{"compound": "vanadium tungsten boride (VWB4)", "space_group": "Pmmm, no. 47", "system": "uniaxial strain ∥ [100]: +2%", "method": "HISS+SOC", "atomic volume [Å³ per atom]": 8.2}